{"formula": "BiGeTaO₆", "sg": "P312, No. 149", "case": "(10-11)-oriented surface", "xc": "DFT (r2SCAN)", "surface energy γ [J m-2]": 0.78}
{"formula": "InScSiO₅", "sg": "Pnma, No. 62", "case": "(2 0 1)-oriented surface", "xc": "DFT (r2SCAN)", "surface energy γ [J m-2]": 0.96}
{"formula": "AgCu₄Tb", "sg": "F-43m, No. 216", "case": "(1 0 0)-oriented surface", "xc": "DFT (r2SCAN)", "surface energy γ [J m-2]": 1.53}
{"formula": "InLuF₆", "sg": "R-3, No. 148", "case": "(01-12)-oriented surface, terminated at a different atomic plane", "xc": "DFT (r2SCAN)", "remark": "may be polar", "surface energy γ [J m-2]": 1.62}
{"formula": "AlRbTe₂", "sg": "I-42d, No. 122", "case": "(2 1 1)-oriented surface", "xc": "r2SCAN+rVV10", "surface energy γ [J m-2]": 0.41}
{"formula": "Ba₃NF₃", "sg": "R-3, No. 148", "case": "(2-1-13)-oriented surface", "xc": "r2SCAN+rVV10", "surface energy γ [J m-2]": 0.43}
{"formula": "InAlP2", "sg": "Pna21", "case": "(120) surface", "xc": "r2SCAN+rVV10", "surface energy γ [J m-2]": 0.89}
{"formula": "Y2WO6", "sg": "P212121", "case": "(120) surface", "xc": "DFT (r2SCAN)", "surface energy γ [J m-2]": 1.07}
{"formula": "Re₂NbTa", "sg": "Fm-3m, No. 225", "case": "(2 1 1)-oriented surface", "xc": "DFT-PBEsol", "surface energy γ [J m-2]": 3.55}
{"formula": "Hf₅Y₄N₁₀", "sg": "R-3m, No. 166", "case": "(0001)-oriented surface", "xc": "DFT-PBEsol", "surface energy γ [J m-2]": 0.47}
{"formula": "Cu2InO4", "sg": "I41/a", "case": "(101) surface", "xc": "r2SCAN+U+rVV10", "remark": "may be polar", "surface energy γ [J m-2]": 1.67}
{"formula": "Hf₆Y₅La₂N₁₅", "sg": "Cm, No. 8", "case": "(0 0 1)-oriented surface", "xc": "DFT (r2SCAN)", "surface energy γ [J m-2]": 1.44}
{"formula": "CuY₂LiSe₄", "sg": "Pmn2₁, No. 31", "case": "(0 1 0)-oriented surface", "xc": "DFT (r2SCAN)", "surface energy γ [J m-2]": 0.49}
{"formula": "MgNiIn", "sg": "F-43m", "case": "(110) surface, no spin", "xc": "DFT (r2SCAN)", "surface energy γ [J m-2]": 1.01}
{"formula": "ReCuO₄", "sg": "Cmcm, No. 63", "case": "(0 2 1)-oriented surface", "xc": "r2SCAN+U+rVV10", "surface energy γ [J m-2]": 0.40}
{"formula": "VHfSi₂", "sg": "Pbam, No. 55", "case": "(0 0 1)-oriented surface", "xc": "DFT (r2SCAN)", "surface energy γ [J m-2]": 1.91}
{"formula": "double perovskite CrMn₂SbO₆", "case": "(1 0 -2)-oriented surface", "xc": "r2SCAN+U", "surface energy γ [J m-2]": 1.32}
{"formula": "GaFeIr₂", "sg": "Fm-3m, No. 225", "case": "(3 3 1)-oriented surface", "xc": "DFT (r2SCAN)", "surface energy γ [J m-2]": 2.14}
{"formula": "Nb₃AsS₃", "sg": "P6₃/m, No. 176", "case": "(21-31)-oriented surface", "xc": "r2SCAN+rVV10", "surface energy γ [J m-2]": 1.14}
{"formula": "Ni₄B₃", "sg": "P2₁/c, No. 14", "case": "(2 0 1)-oriented surface, non-spin-polarized", "xc": "DFT (r2SCAN)", "surface energy γ [J m-2]": 2.25}
{"formula": "Co₅SiB₂", "sg": "I4/mcm, No. 140", "case": "(0 0 1)-oriented surface", "xc": "DFT (r2SCAN)", "surface energy γ [J m-2]": 2.39}
{"formula": "Al₂GaZr", "sg": "P4/mmm, No. 123", "case": "(2 2 1)-oriented surface", "xc": "DFT (r2SCAN)", "surface energy γ [J m-2]": 1.21}
{"formula": "W₂In₆TeO₁₈", "sg": "P321, No. 150", "case": "(10-11)-oriented surface", "xc": "DFT (r2SCAN)", "remark": "may be polar", "surface energy γ [J m-2]": 1.42}
{"formula": "Zr₁₅ScLiO₃₁", "sg": "P1, No. 1", "case": "(0 1 1)-oriented surface", "xc": "DFT (r2SCAN)", "surface energy γ [J m-2]": 1.10}
{"formula": "Al₃Zr₂C₄", "sg": "P6₃/mmc, No. 194", "case": "(0001)-oriented surface", "xc": "DFT (r2SCAN)", "surface energy γ [J m-2]": 1.71}
{"formula": "Na4HgTe2", "sg": "P4/mmm", "case": "(100) surface", "xc": "DFT (r2SCAN)", "surface energy γ [J m-2]": 0.25}
{"formula": "GeO2", "sg": "I41/amd", "case": "(100) surface", "xc": "DFT (r2SCAN)", "surface energy γ [J m-2]": 1.12}
{"formula": "GaInS₃", "sg": "P31c, No. 159", "case": "(10-12)-oriented surface", "xc": "r2SCAN+rVV10", "surface energy γ [J m-2]": 0.58}
{"formula": "InCu₄Lu₃Ba₆O₁₀Se₄", "sg": "Cm, No. 8", "case": "(0 1 0)-oriented surface", "xc": "DFT (r2SCAN)", "surface energy γ [J m-2]": 1.20}
{"formula": "NiLa₄S₃", "sg": "P2/c, No. 13", "case": "(1 1 1)-oriented surface, non-spin-polarized", "xc": "DFT (r2SCAN)", "surface energy γ [J m-2]": 0.86}
{"formula": "hexagonal Mg₃BN₃", "case": "(21-30)-oriented surface", "xc": "DFT (r2SCAN)", "surface energy γ [J m-2]": 1.23}
{"formula": "GaLa₃N", "sg": "Pm-3m, No. 221", "case": "(2 2 1)-oriented surface", "xc": "DFT (r2SCAN)", "surface energy γ [J m-2]": 0.96}